Task: estimate the r2SCAN result for Sn₃CdO₄ (Amm2, #38).
Answer: density of states within about 0.2 eV of the Fermi energy 0.030 states/eV per atom

Q: What does PBEsol give for Mn₆ZnSnN₂ (P4/mmm, #123) (on the lattice of Mn6ZnGeN2)?
A: The density of states within about 0.2 eV of the Fermi energy is 0.741 states/eV per atom, the spin polarisation of the electronic states near the Fermi level is -23.70 %, the largest atomic spin magnetic moment is 1.010 μ_B, the MAE (positive for easy axis) is -0.011 meV/atom, the MAE per unit volume (positive for easy-axis anisotropy) is -0.178 MJ/m³ and the μ_orb of the most magnetic element is 0.019 μ_B.

Task: estimate the PBEsol result for Sc6PtSe2 (P-62m) (on the lattice of Sc6PtTe2).
Answer: density of states within about 0.2 eV of the Fermi energy 1.264 states/eV per atom

Q: What does r2SCAN-L give for Ru₃Co₂ (I4/mmm, #139)?
A: The density of states within about 0.2 eV of the Fermi energy is 1.308 states/eV per atom, the spin polarisation of the electronic states near the Fermi level is -9.23 % and the largest atomic spin magnetic moment is 1.474 μ_B.

Task: estimate the r2SCAN result for Ti₃MoCu₂ (P-3m1, #164) (on the lattice of Ti3MoAl2).
Answer: density of states within about 0.2 eV of the Fermi energy 1.184 states/eV per atom

Task: estimate the PBEsol result for HfZrIr2Co2In2 (P-4m2).
Answer: density of states within about 0.2 eV of the Fermi energy 0.370 states/eV per atom, spin polarisation of the electronic states near the Fermi level 68.52 %, G_Hill 71.48 GPa, aggregate Young's modulus Y (VRH) 190.5 GPa, single-crystal elastic constant C11 303.9 GPa and single-crystal elastic constant C12 106.0 GPa

Q: What does r2SCAN+rVV10+SOC give for Y₂Cr₂C₃ (C2/m, #12) (+2% biaxial strain in the (001) plane)?
A: The density of states within about 0.2 eV of the Fermi energy is 0.642 states/eV per atom.

Q: What does WC give for Zr₆AlGaP (P-6, #174)?
A: The density of states within about 0.2 eV of the Fermi energy is 1.008 states/eV per atom.